First-principles data

paramontroseite VO$_2$ (Pnma) | vdW-DF-C09 | density of electronic states g(E) within roughly 0.4 eV on either side of the Fermi level: 0.513 states/eV per atom | spin polarisation in the vicinity of the Fermi level: 88.87 % | largest on-site spin moment: 1.002 Bohr magnetons
MoWPt4 (Pmmn), 2 + 2 superlattice | WC | density of electronic states g(E) within roughly 0.4 eV on either side of the Fermi level: 0.560 states/eV per atom
ordered Ta$_{0.5}$Nb$_{0.5}$S$_2$ (P$\bar{3}$m1), superlattice with a 4 + 4 repeat | rVV10 | density of electronic states g(E) within roughly 0.4 eV on either side of the Fermi level: 0.693 states/eV per atom
TiIrRhZn (F-43m) | GGA-PBEsol (remark: doubtful: the average over energy may be far from the value at the Fermi level itself, and can even change the other way) | density of electronic states g(E) within roughly 0.4 eV on either side of the Fermi level: 0.250 states/eV per atom